Computed values

crystal; symmetry; system; method; remark; result
m-HfO2; -; iron at the hafnium position (Fe_{Hf}), total magnetic moment 4 μB for q = 0 and 5 μB for q = -1; DD-r2SCAN; "the spin is unsure; such values missed their lab check"; vertical photoluminescence energy for electron capture at charge 0 4.51 eV
4H-SiC; -; iridium at the silicon position (Ir_{Si}), at a hexagonal (h) Si lattice site, total spin moment 1 μB in the 0 charge state and 2 μB in the -1 charge state; HSE; such energies were too low in their lab check; "vertical photoluminescence energy for electron capture at charge 0 0.54 eV; vertical optical ionization energy, electron to the conduction band, initial charge state -1 1.13 eV; Eem for hole capture at q = -1 (vertical, if radiative) 2.01 eV; vertical optical ionization energy, hole to the valence band, initial charge state 0 2.60 eV"
diamond cubic Si; Fd-3m; interstitial Co, net spin 2 μB at charge +1 and 1 μB at charge 0; r²SCAN; "the spin is unsure; such energies were too low in their lab check"; "vertical photoluminescence energy for electron capture at charge +1 0.19 eV; vertical optical ionization energy, electron to the conduction band, initial charge state 0 0.26 eV; Eem for hole capture at q = 0 (vertical, if radiative) 0.51 eV; vertical optical ionization energy, hole to the valence band, initial charge state +1 0.59 eV"